Calculated properties

Crystal & Space group & System & Theory & Isomer shift against NpAl2 (Np) [mm/s] \\
\hline
AmNp$_{2}$O$_{6}$ & P-3m1, #164 & neptunium-237 Mössbauer spectra & r²SCAN & -9 \\
Li2AgNpS4 & P2/m & 237Np Mössbauer spectrum & r²SCAN & -11 \\